| Compound | System | Method | Remark | Result |
|---|---|---|---|---|
| HF-mediated Si–Ge bond scission in the SiGe model cluster Si(GeH<sub>3</sub>)(OH)<sub>2</sub>-GeH<sub>3</sub> in water | 4 additional explicit water molecules, 1 M etchant, associative mechanism | ωB97M-V/C-PCM//B3LYP-D4 | this method missed its lab check; in ωB97M-V/SMD it lies below a neighboring minimum, so is no barrier from that side | Gibbs energy of the third transition state relative to the separated reactants (H transfer, 25 °C) 41.9 kJ/mol |
| aqueous-phase scission of the zirconium–oxygen bond in ZrF<sub>3</sub>-OZr(OH)<sub>3</sub> (a molecular model for ZrO<sub>2</sub>) by H<sub>2</sub>O<sub>2</sub> (whose oxygen–oxygen bond stays intact) | with 3 extra explicit water molecules and 1 M etchant, route where the new group first attaches to the metal | ωB97M-V/C-PCM//B3LYP-D4 | this method missed its lab check; in ωB97M-V/SMD it lies below a neighboring minimum, so is no barrier from that side; includes the metal's uptake of water; the metal may hold too few waters; forms with a further bridge, which can be much lower, were left out | Gibbs energy of the third transition state relative to the separated reactants (H transfer, 25 °C) -155.1 kJ/mol |
| the aqueous cleavage of the Ga-As bond of Ga(OH)2(H2O)-AsH2 (a cluster model of GaAs) by H3PO4 | 6 further explicit waters, etchant at 1 mol/L, a path on which the metal first binds the new group | PBE0-D3(BJ)/SMD//B3LYP-D4 | this method missed its lab check; in ωB97M-V/SMD it lies below a neighboring minimum, so is no barrier from that side; the vibrations don't confirm a saddle; includes the metal's uptake of water; the metal may hold too few waters | Gibbs energy of the third transition state relative to the separated reactants (Ga-As breaks, 25 °C) 1.9 kJ/mol |
| aqueous cleavage of the Si-N bond of Si(OSi(OH)3)(OH)2-NHSiH3 (a cluster model of nitride with silica on it) by water (helped by NH3) | 3 additional explicit water molecules, 1 M etchant, associative mechanism | ωB97M-V/SMD//B3LYP-D4 | this method missed its lab check; in ωB97M-V/SMD it lies below a neighboring minimum, so is no barrier from that side | Gibbs energy of the third transition state relative to the separated reactants (Si-N breaks, 25 °C) 18.9 kJ/mol |
| rupture of the Si–N linkage of the SiF<sub>2</sub>-NH moiety in a ring-shaped silicon nitride model cluster, SiF<sub>2</sub>NH(SiH<sub>2</sub>NH)<sub>3</sub>, by the HF<sub>2</sub>⁻ ion in water | 3 additional explicit water molecules, 1 M etchant, associative mechanism | PBE0-D3(BJ)/SMD//B3LYP-D4 | this method missed its lab check | Gibbs energy of the third transition state relative to the separated reactants (Si-O forms, 25 °C) 36.6 kJ/mol; Gibbs energy of the fourth intermediate relative to the separated reactants (adduct, 25 °C) 18.6 kJ/mol; Gibbs energy of the fourth transition state relative to the separated reactants (Si-N breaks and H transfer, 25 °C) 29.3 kJ/mol; Gibbs energy of the product complex relative to the separated reactants (25 °C) -50.3 kJ/mol |
| Sc–O bond cleavage in Sc(OH)F(H<sub>2</sub>O)-OSc(OH)<sub>2</sub>(H<sub>2</sub>O) (a cluster model of Sc<sub>2</sub>O<sub>3</sub>) by HF<sub>2</sub>⁻ in aqueous solution | with 3 extra explicit water molecules and 1 M etchant, route where the new group first attaches to the metal | PBE0-D3(BJ)/SMD//B3LYP-D4 | this method missed its lab check; in ωB97M-V/SMD it lies below a neighboring minimum, so is no barrier from that side; includes the metal's uptake of water; the metal may hold too few waters; forms with a further bridge, which can be much lower, were left out | Gibbs energy of the third transition state relative to the separated reactants (2 H transfers, 25 °C) -89.3 kJ/mol |
| HF-mediated Ga–As bond scission in the GaAs model cluster Ga(OH)<sub>2</sub>(H<sub>2</sub>O)-AsH<sub>2</sub> in water | explicit solvation +1 H₂O, etchant 1 mol·L⁻¹, initial binding of the incoming group at the metal | ωB97M-V/C-PCM//B3LYP-D4 | this method missed its lab check; in ωB97M-V/SMD it lies below a neighboring minimum, so is no barrier from that side; includes the metal's uptake of water; the metal may hold too few waters | Gibbs energy of the third transition state relative to the separated reactants (Ga-As breaks, 25 °C) -2.6 kJ/mol |
| the aqueous cleavage of the Si-O bond of Si(OH)3-OB(OH)2 (a cluster model of borosilicate glass) by HF with H3PO4 | 3 further explicit waters, etchant at 1 mol/L, its parts already together, associative path | r2SCAN-D4/SMD//B3LYP-D4 | this method missed its lab check; in ωB97M-V/SMD it lies below a neighboring minimum, so is no barrier from that side | Gibbs energy of the third transition state relative to the separated reactants (H transfer, 25 °C) 2.4 kJ/mol; Gibbs energy of the fourth transition state relative to the separated reactants (Si-O breaks, 25 °C) 13.1 kJ/mol |
| Si–N bond scission by N(CH<sub>3</sub>)<sub>4</sub>⁺/OH⁻ in water for the Si(NHSiH<sub>3</sub>)<sub>2</sub>(NH<sub>2</sub>)-NHSiH<sub>3</sub> cluster model of silicon nitride | 3 additional explicit water molecules, 1 M preassociated etchant, associative pathway | LC-ωPBE-D3(BJ)/SMD//B3LYP-D4 | this method missed its lab check; in ωB97M-V/SMD it lies below a neighboring minimum, so is no barrier from that side | Gibbs energy of the third transition state relative to the separated reactants (Si-N breaks, 25 °C) 42.0 kJ/mol |
| Si–Si bond scission in SiH<sub>2</sub>(OH)-SiH<sub>3</sub> (Si cluster model) by aqueous F⁻ in the presence of NH<sub>4</sub>⁺ | 3 additional explicit water molecules, 1 M preassociated etchant, associative pathway | ωB97M-V/SMD//B3LYP-D4 | this method missed its lab check; in ωB97M-V/SMD it lies below a neighboring minimum, so is no barrier from that side | Gibbs energy of the third transition state relative to the separated reactants (H transfer, 25 °C) 41.0 kJ/mol |
| Si-N bond breaking by H2O (aqueous, Si3N4 cluster model SiF<sub>3</sub>-NHSiH<sub>3</sub>) | in neat water with 6 additional explicit waters, associative route | ωB97M-V/C-PCM//B3LYP-D4 | this method missed its lab check; no saddle was found, so a constrained structure stands in for it | Gibbs energy of the third transition state relative to the separated reactants (Si-N breaks, 25 °C) -1.7 kJ/mol |
| aqueous cleavage of the Si-P bond of SiH2(OH)-PH2 (a cluster model of phosphorus-doped silicon) by F⁻ with NH4⁺ | 3 additional explicit water molecules, 1 M preassociated etchant, associative pathway | LC-ωPBE-D3(BJ)/SMD//B3LYP-D4 | this method missed its lab check; in ωB97M-V/SMD it lies below a neighboring minimum, so is no barrier from that side | Gibbs energy of the third transition state relative to the separated reactants (H transfer, 25 °C) 37.4 kJ/mol |